{"formula": "BaP2N4", "sg": "P-31m", "xc": "an estimate of Eu²⁺'s light (r2SCAN+U ΔSCF and a learned potential's force constants, scaled to measurement)", "estimated Eu²⁺ 5d–4f emission energy [eV]": 2.91}
{"formula": "CuFe3O5F", "sg": "Pc", "xc": "r²SCAN", "density ρ [g cm⁻³]": 5.41, "decomposition energy ΔEd (compound minus competing phases) [meV/atom]": 41, "cohesive energy Ec [eV/atom]": 4.88}